Simulation summary

Calculations on Au2HgGeTe4 [I-42m] (+1% uniaxial strain along [100]) with r²SCAN+SOC yield a density of states within about 0.2 eV of the Fermi level of 0.100 states/eV per atom.

With r²SCAN, we obtain for MgPdInSn [P3m1] a density of states within about 0.2 eV of the Fermi level of 0.338 states/eV per atom, a mean Fermi velocity of 8.614 10⁵ m/s, a Drude plasma energy (mean over directions) of 5.647 eV, a Drude plasma energy (in the basal plane) of 5.955 eV, a Drude plasma energy (along c) of 4.972 eV and a resistivity times mean free path, ρλ (mean over directions) of 14.76 10⁻¹⁶ Ω m².

With rSCAN, we obtain for Ni7 Rh1 [Fm-3m, #225] a density of states within about 0.2 eV of the Fermi level of 1.238 states/eV per atom, a spin polarisation near the Fermi level of -74.77 % and a largest spin moment on one atom of 0.835 μB.

With rev-vdW-DF2, we obtain for Mo3 Nb1 Ta1 [R3m, #160] a density of states within about 0.2 eV of the Fermi level of 0.535 states/eV per atom.

With PBEsol+SOC, we obtain for Bi1 Er2 Te1 [R-3m, #166] a density of states within about 0.2 eV of the Fermi level of 3.825 states/eV per atom, a largest spin moment on one atom of 2.286 μB and a largest orbital moment on one atom, in size of 3.629 μB.

With LDA, we obtain for Au1 Cd1 Ni1 Sr1 [R3m, #160] a density of states within about 0.2 eV of the Fermi level of 0.477 states/eV per atom and a mean Fermi velocity of 5.284 10⁵ m/s.

Calculations on CdHfZn [I4mm] with LDA yield a density of states within about 0.2 eV of the Fermi level of 0.522 states/eV per atom and a mean Fermi velocity of 5.601 10⁵ m/s.

Calculations on Mo2 W1 [Cmme, #67] (lattice parameters set to NbMo2 values) with PBEsol yield a density of states within about 0.2 eV of the Fermi level of 0.595 states/eV per atom, a Drude plasma energy (mean over directions) of 7.595 eV and a resistivity times mean free path, ρλ (mean over directions) of 7.259 10⁻¹⁶ Ω m².

With r²SCAN+D3(BJ), we obtain for Pt1 V6 Zn1 [Pm-3, #200] (remark: doubtful: the average over energy may be far from the value at the Fermi level itself, and can even change the other way) a density of states within about 0.2 eV of the Fermi level of 1.131 states/eV per atom.

With r²SCAN, we obtain for LaYTe2N6 [Amm2] a density of states within about 0.2 eV of the Fermi level of 0.156 states/eV per atom.

Calculations on HfRhPtZn [I-4m2] with PBEsol yield a density of states within about 0.2 eV of the Fermi level of 0.285 states/eV per atom, a mean Fermi velocity of 7.370 10⁵ m/s, a shear modulus (Hill average) of 75.42 GPa, a Young's modulus (Hill average) of 201.6 GPa, an elastic constant C11 of 255.9 GPa and an elastic constant C12 of 171.0 GPa.

Calculations on Pt2 Ta5 V1 [P-4m2, #115] with r²SCAN yield a density of states within about 0.2 eV of the Fermi level of 0.845 states/eV per atom, a spin polarisation near the Fermi level of 16.44 % and a largest spin moment on one atom of 1.219 μB.